First-principles data

Mo2IrCo2Pt3 [Pmm2] / optB86b-vdW / density of states within about 0.2 eV of the Fermi energy 1.081 states/eV per atom / spin polarisation near the Fermi level -11.41 % / largest on-site spin moment 1.608 Bohr magnetons
rhombohedral Cr2SrKRbO8 [R3m], +4.5% biaxial strain parallel to (0001), zero out-of-plane strain / DD-PBE0 / calculated E_g^dir 6.406 eV
orthorhombic IrRuLaAsP [C222] / MS-PBEl / density of states within about 0.2 eV of the Fermi energy 0.412 states/eV per atom
rhombohedral SnWS2Se2 [R3m], at 4.5 gigapascals / r2SCAN+D3(BJ) / lattice constant a 3.402 angstrom / lattice parameter c 35.51 angstrom / density ρ 7.343 g cm⁻³ / ⟨d_NN⟩ 2.524 angstrom / min. Sn–1NN distance 2.531 angstrom / longest center-to-vertex distance in the Sn coordination polyhedron 2.635 angstrom